Calculated properties

Crystal & Space group & Method & Remark & ω$_{max}$(Γ) [cm⁻¹] \\
\hline
RbLiS & F-43m & DFT-PBEsol & without LO-TO splitting & 191 \\